Calculated properties

When hydroxylated monoclinic HfO2(-111), with 2.3 terminal OH and 2.3 bridging OH per nm², after replacing 3.1 OH per nm² by F (periodic surface cell, 1.31 nm² in area) is calculated with r²SCAN+rVV10, the avg. Bader partial charge, added F on 1 Hf is -0.73 e and the d(F-Hf), mean for added F bonded to 1 Hf is 1.936 angstrom.

When the O primary knock-on atom (PKA) in SiO2 (low-quartz structure, supercell of 180 atoms at 0 K, struck atom bound to 2 Si and launched with 13.1 eV along [-0.78 1 -0.22 -0.16], 89° from the vector to a bonded atom, O at forward distance 3.5 Å and lateral offset 0.8 Å, one simulation) is calculated with r²SCAN molecular dynamics, the E_kin of the PKA at 2.68 fs is 12.56 eV, the E_kin of the PKA at 4.48 fs is 11.62 eV, the E_kin of the PKA at 6.29 fs is 10.32 eV, the E_kin of the PKA at 8.17 fs is 8.80 eV, the E_kin of the PKA at 12.3 fs is 5.59 eV and the E_kin of the PKA at 18.78 fs is 2.25 eV.

We ran detailed balance with unit sticking on rev-vdW-DF2 on Al(CH2CHCH2)Cl2 adsorbed on Al/Ni-terminated NiAl(110) (remark: this method missed its lab check on binding energies) and found that its log10(k_des/s⁻¹) at 200 °C is -1.1, its log10(k_des/s⁻¹) at 300 °C is 2.3 and its log10(k_des/s⁻¹) at 400 °C is 4.6.

We ran scalar-relativistic r²SCAN on a two-atom system of uncharged Ba and Ir in free space (lowest-lying electronic state obtained) and found that its HOMO eigenvalue at an interatomic distance of 0.9 Å is -2.77 eV, its HOMO eigenvalue at an interatomic distance of 1 Å is -2.78 eV, its HOMO eigenvalue at an interatomic distance of 1.1 Å is -2.76 eV, its HOMO eigenvalue at an interatomic distance of 1.2 Å is -2.76 eV, its HOMO eigenvalue at an interatomic distance of 1.3 Å is -2.80 eV and its HOMO eigenvalue at an interatomic distance of 1.4 Å is -2.87 eV.

When a free-standing Hf0.5Zr0.5O2 slab (parent phase: tetragonal P42/nmc, orientation: (101), cation layers: 5) (cations ordered in alternating Hf and Zr planes, 1 NH3 added to each face of the 45 Å² surface cell, Miller indices for a 3.6 × 3.6 × 5.2 Å cell) is calculated with PBEsol on r²SCAN+rVV10 geometries (remark: not checked against measurements), the energy of the uncleaved crystal above the bulk monoclinic phase (space group P21/c) is 106.6 meV per cation.

When substitutional N at the O site in a-InGaZnO with In:Ga:Zn = 2:3:1 (0 charge state, N coordinated by two Ga (1.90, 1.90 Å) and one In (2.19 Å)) is calculated with DFT-r2SCAN (remark: a learned potential made the glass), the net Bader charge of that nitrogen atom is -1.13 e.

When an O atom in an interstitial site of the asymmetric 22° (10 -9 -1 7)/(5 -11 6 7) GB in hcp Ru (MLIP stability rank 114/136 (rank 1 most stable), solute coverage 0.84 atoms/nm²) is calculated with RPBE (remark: not checked against measurements), the energy change on moving the solute from its most stable site in bulk Ru to this site (negative if bound) is -0.33 eV.

We ran scalar-relativistic PBE0 on a two-atom system of uncharged C and S in free space (lowest-energy state found, classical scattering from the repulsive branch, as a function of c.m. collision energy) (remark: not checked against measurements) and found that its momentum-transfer cross section at 100 eV is 1.96 Å², its momentum-transfer cross section at 300 eV is 1.00 Å² and its momentum-transfer cross section at 1000 eV is 0.407 Å².

When Ni substituting for Ge at the 90° Shockley partial in cubic Ge (Fd-3m) (Burgers vector 1/6⟨112⟩, line along ⟨110⟩, glide plane (111), core structure: glide set, with the double-period reconstruction, one defect per 16.1 Å of line) is calculated with HSE06 on r²SCAN geometries (remark: the same calculation in r2SCAN missed its lab check in Si; an electronic state is unsure), the defect–dislocation binding energy at E_F = E_V + 0.04 eV, positive for attraction is 0.95 eV and the defect–dislocation binding energy at E_F = E_V + 0.61 eV, positive for attraction is 1.08 eV.

We ran B2GP-PLYP-D3(BJ)//ωB97X-D3(BJ) on gaseous HNCO (name: isocyanic acid) (remark: the ion is at best metastable) and found that its adiabatic electron affinity EA_ad is -0.57 eV.

When CH2C* dissociation into CH2* and C* on Ir(211) is calculated with rev-vdW-DF2 (remark: this method missed its lab check), the activation energy (E_a) relative to the adsorbed reactant state is 1.61 eV.

We ran TASK on r²SCAN geometries on zinc-blende SiC (3C, F-43m) containing 7.6×10²⁰ Sb atoms/cm³ in place of 1.56% of the C atoms (periodic dopants in the neutral charge state, lattice vectors of the r2SCAN-relaxed undoped host, spin-orbit effects omitted) (remark: the same calculation in HSE06 missed its lab check) and found that its m*_e,opt is 0.319 m_0 and its bare plasma energy is 1.81 eV.

When AlB2-type HfB2 (P6/mmm) is calculated with rev-vdW-DF2 (remark: not checked against measurements), the enthalpy of formation at 298 K (harmonic approximation) is -1.037 eV/atom.

When the gas-phase dissociation BF3(NCMe) → BF3 + MeCN (NCMe: acetonitrile) is calculated with r²SCAN-D4//ωB97X-D3(BJ) (remark: not checked against measurements), the D_0 is 0.35 eV.

When the initial uptake of RuO4 after the inhibitor ethanol (100 Pa; a full layer wherever it stays) on clean TiN(100) versus amorphous SiO2 with a surface OH density of 4.1 per nm² (precursor supplied at 10 Pa) is calculated with transition-state theory on optB88-vdW//r²SCAN+rVV10 (no better than guessing on published processes) (remark: r2SCAN+rVV10 missed its lab check on sticking probabilities; first steps on ideal surfaces, not a film's selectivity; one patch of a glass that a learned potential made; the limits are for a further step that takes 1 s or no time; the slab has a lower form; this approach missed its lab check on selectivity; uptake on TiN(100) is rough), the lower limit of lg(r_TiN(100)/r_SiO2) at 150 °C is 10.1, the lower limit of lg(r_TiN(100)/r_SiO2) at 250 °C is 9.0, the lower limit of lg(r_TiN(100)/r_SiO2) at 350 °C is 8.2, the log10(r_TiN(100)/r_SiO2) upper bound (150 °C) is 22.2, the log10(r_TiN(100)/r_SiO2) upper bound (250 °C) is 21.1 and the log10(r_TiN(100)/r_SiO2) upper bound (350 °C) is 20.3.

When the reaction Si-F + HBr → Si-Br + HF of one molecule with one Si-F bond in fluorosilicate glass (SiOF) with 7% F (modelled as Si36F8O68) (at one 1.58 Å bond picked for a low product, with the attacked Si bonded to 1 F and 3 O, and the leaving F to 1 Si) is calculated with transition-state theory on r²SCAN+rVV10 (remark: not checked against measurements; the glass is a bond-switching model; may be several orders of magnitude too high; no tunnelling or back reaction), the log₁₀ k (k in s⁻¹, from the reactant complex, 25 °C) is -19.5 and the log10(r/s⁻¹) for the per-bond rate r at 25 °C and an equilibrium gas pressure of 1 bar is -19.9.

We ran optB88-vdW//rev-vdW-DF2 on the reaction CHCOH* → CHCO* + H* on Cu(111) (remark: the same calculation in rev-vdW-DF2 missed its lab check; a much lower path may exist) and found that its activation energy (E_a) relative to the adsorbed reactant state is 1.24 eV and its E_a,app (from the gas-phase reactant) is -0.61 eV.

When 6.25 cat.% Sc-doped tetragonal HfO2 (P42/nmc) with 1.56% compensating plus 1.56% uncompensated vacancies on the O sites (cell and ions relaxed to zero stress, single Hf30Sc2O62 SQS cell) is calculated with DFT-r2SCAN (remark: the same calculation in r2SCAN+rVV10 missed its lab check; the tetragonal cell is distorted, and is tetragonal only on average), the direction-averaged clamped-strain static permittivity is 29.2, the ε_min^S (static, smallest principal value) is 20.1, the middle eigenvalue of the static dielectric tensor at fixed strain is 30.3 and the maximum principal static dielectric constant, strain-clamped is 37.4.

We ran DFT-r2SCAN on the Σ59 (7-13)[11-2] symmetric tilt grain boundary in rock-salt TaC (remark: not checked against measurements) and found that its ideal work of separation is 3.05 J m-2.

When the reaction N-H* + Ru(tmm)(CO)3 → N-Ru(CO)3(tmm·H)* (Ru(tmm)(CO)3 = tricarbonyl(trimethylenemethane)ruthenium) at a full inhibitor layer of 2,2,6,6-tetramethyl-3,5-heptanedione (enol) (bound by Hthd + NH2* → C11H19O2* + NH3; 1.7 per nm²) on a-Si3N4 with 4.3 NH2/nm² and 4.3 NH/nm² (1.16 nm² supercell, gas pressure 10 Pa) is calculated with transition-state theory on HSE06-D3(BJ)//r²SCAN+rVV10 (remark: not checked against measurements; from a constrained structure, not a true saddle; its edge-sharing tetrahedra may be unusually reactive; one patch of a glass that a learned potential made; the final products' energy is unknown; the slab has a lower form; with estimated vibrations), the log10 of the net rate per site in s⁻¹ at 150 °C, ignoring competing reactions is -50.2, the log10 of the net rate per site in s⁻¹ at 250 °C, ignoring competing reactions is -40.7 and the log10 of the net rate per site in s⁻¹ at 350 °C, ignoring competing reactions is -34.2.

When hexagonal ScAuGe (P63mc) (geometry optimized at the r²SCAN level) is calculated with PBEsol + Boltzmann transport with a constant relaxation time (remark: the same calculation in r2SCAN missed its lab check on Hall coefficients for a constant mean free path; a component's sign depends on the scattering that is assumed), the ordinary R_H at 295 K (H ∥ a, low-field limit, negative if electron-like) is 107 ×10⁻¹⁰ m³/C, the ordinary weak-field Hall coefficient at 295 K with the field along the c axis (negative for electron-like carriers) is 182 ×10⁻¹⁰ m³/C and the 295 K ordinary Hall coeff. (low field, avg. over directions, − for electrons, + for holes) is 132 ×10⁻¹⁰ m³/C.

We ran DFT (LDA) on polar orthorhombic (Pca21) HfO2 with In on 6.25% of the cation sites and compensating vacancies on 1.56% of the O sites ((001) film at +2% biaxial strain, one quasi-random Hf30In2O63 cell, single domain, axis 1 the long one and 3 along the polarization as counted from fluorite) (remark: not checked against measurements) and found that its e33 is -1.78 C m⁻², its e31 is -2.05 C m⁻², its e32 is -1.38 C m⁻², its e15 is -0.32 C m⁻² and its e24 is 0.52 C m⁻².

We ran rev-vdW-DF2 on an ordered monolayer of the thiol C11H24OS (R-SH → RS* + ½ H2, R = 11-hydroxyundecyl) on clean Co(0001) (molecular coverage 3.81 nm⁻², 1 per periodic cell) and found that its number of gauche defects in the tails is 0 per cell, its avg. no. of bonds to substrate is 3 per molecule and its average length of the bonds between the molecule's sulfur and surface cobalt is 2.23 angstrom.

When the aqueous reaction of HF2⁻ with [B(OH)3-OSiH3]⁻ (a cluster representing borosilicate glass) that breaks the B–O bond (3 extra explicit H2O, [etchant] = 1 M, dissociative mechanism) is calculated with LC-ωPBE-D3(BJ)/SMD//B3LYP-D4 (remark: this method missed its lab check; continuum solvation is poor at so high a charge), the Δ‡G at 25 °C (greatest increase from the reactants or any preceding local minimum) is 47.4 kJ/mol and the common logarithm of the transition-state theory (TST) rate per bond per second in 1 molar etchant at 25 °C is 4.5.